Calculated properties

AlN (space group P63mc) (wurtzite structure, in shear on (11-22) along [11-2-3], other stresses relaxed) was studied in r²SCAN, where its separation of the aluminum–nitrogen neighbours most extended by the load when sheared to 14% strain equals 1.909 Å, its separation of the aluminum–nitrogen neighbours most extended by the load when sheared to 15.8% strain equals 1.908 Å and its separation of the aluminum–nitrogen neighbours most extended by the load when sheared to 17.5% strain equals 1.902 Å.